First-principles data

According to r2SCAN meta-GGA, OsAl2 (I4/mmm) (at 300 K) has a lattice thermal conductivity of 23 W/(m K), an isotopically pure lattice thermal conductivity of 24 W/(m K), a lattice thermal conductivity in 100 nm grains of 13 W/(m K), a lattice thermal diffusivity of 9.0 mm²/s, an isochoric heat capacity of 2.57 MJ/(m³ K) and a heat capacity weighted anharmonic linewidth percent of frequency of 0.79.
At the r2SCAN+rVV10 level, monoclinic In2Se2Te2Zn (C2, monoclinic) (calculated at 600 K) shows a lattice thermal conductivity of 1.9 W/(m K), an isotopically pure lattice thermal conductivity of 2.0 W/(m K), a lattice thermal conductivity in 100 nm grains of 1.4 W/(m K), a lattice thermal diffusivity of 1.4 mm²/s, an isochoric heat capacity of 1.36 MJ/(m³ K) and a heat capacity weighted anharmonic linewidth percent of frequency of 2.7.
According to r2SCAN meta-GGA, tetragonal ordered Ga0.5Al0.5P (I-42d, tetragonal) (calculated at 600 K) has a lattice thermal conductivity (a) of 20 W/(m K), a lattice thermal conductivity (b) of 20 W/(m K) and a lattice thermal conductivity (c) of 20 W/(m K).
At the r2SCAN+rVV10 level, orthorhombic silicon monotelluride (Cmc21, orthorhombic) (calculated at 300 K) shows a lattice thermal conductivity (a) of 13 W/(m K), a lattice thermal conductivity (b) of 1.4 W/(m K) and a lattice thermal conductivity (c) of 14 W/(m K).
According to r2SCAN meta-GGA, orthorhombic AsCa2MgP (Cmc21, orthorhombic) (calculated at 300 K) has a lattice thermal conductivity of 3.6 W/(m K), an isotopically pure lattice thermal conductivity of 3.6 W/(m K), a lattice thermal conductivity in 100 nm grains of 2.5 W/(m K), a lattice thermal diffusivity of 2.3 mm²/s, an isochoric heat capacity of 1.56 MJ/(m³ K) and a heat capacity weighted anharmonic linewidth percent of frequency of 1.2.
At the r2SCAN+U level, InV(PO4)2 (C2/m) (at 600 K) shows a lattice thermal conductivity of 5.2 W/(m K), an isotopically pure lattice thermal conductivity of 5.2 W/(m K), a lattice thermal conductivity in 100 nm grains of 3.9 W/(m K), a lattice thermal diffusivity of 1.7 mm²/s, an isochoric heat capacity of 3.13 MJ/(m³ K) and a heat capacity weighted anharmonic linewidth percent of frequency of 2.9.
At the r2SCAN+rVV10 level, monoclinic IMnSbSe2 (C2/m, monoclinic) (calculated at 300 K) shows a lattice thermal conductivity (a) of 0.81 W/(m K), a lattice thermal conductivity (b) of 1.6 W/(m K) and a lattice thermal conductivity (c) of 0.79 W/(m K).
According to r2SCAN+rVV10, monoclinic BRb3S3 (P21/c, monoclinic) (calculated at 300 K) has a lattice thermal conductivity (a) of 0.39 W/(m K), a lattice thermal conductivity (b) of 0.62 W/(m K) and a lattice thermal conductivity (c) of 0.50 W/(m K).
According to r2SCAN+rVV10, InAsTe3 (P21/m) (at 300 K) has a lattice thermal conductivity (a) of 1.2 W/(m K), a lattice thermal conductivity (b) of 1.6 W/(m K) and a lattice thermal conductivity (c) of 0.48 W/(m K).
According to r2SCAN meta-GGA, monoclinic B4CuO10Y2 (P21/c, monoclinic) (calculated at 600 K) has a lattice thermal conductivity of 4.6 W/(m K), an isotopically pure lattice thermal conductivity of 4.6 W/(m K), a lattice thermal conductivity in 100 nm grains of 3.8 W/(m K), a lattice thermal diffusivity of 1.2 mm²/s, an isochoric heat capacity of 3.85 MJ/(m³ K) and a heat capacity weighted anharmonic linewidth percent of frequency of 2.6.
At the r2SCAN+U level, monoclinic MgO10P2V2 (P21/c, monoclinic) (calculated at 600 K) shows a lattice thermal conductivity of 3.2 W/(m K), an isotopically pure lattice thermal conductivity of 3.2 W/(m K), a lattice thermal conductivity in 100 nm grains of 2.7 W/(m K), a lattice thermal diffusivity of 1.0 mm²/s, an isochoric heat capacity of 3.15 MJ/(m³ K) and a heat capacity weighted anharmonic linewidth percent of frequency of 3.4.
At the r2SCAN meta-GGA level, rhombohedral KLaO2 (R-3m, rhombohedral) (calculated at 300 K) shows a lattice thermal conductivity (a) of 5.8 W/(m K), a lattice thermal conductivity (b) of 5.8 W/(m K) and a lattice thermal conductivity (c) of 2.5 W/(m K).